Computed values

With PBE+D3(BJ), we obtain for an atomically thin sheet of CdBrI (P3m1) (2 layers) a calculated bandgap of 2.20 eV.
With PBE, we obtain for Li2TaNbO6 (R3) a calculated bandgap of 3.50 eV.
Calculations on a (110) surface slab of Nb (about 12 Å thick) with WC yield a calculated bandgap of 0.00 eV.
Calculations on the (110) zinc blende ZnS surface (F-43m) (9.5 Å film) with PBEsol yield a calculated bandgap of 2.39 eV. Experiment gives bulk ZnS (β, F-43m) a band gap of 3.66 eV.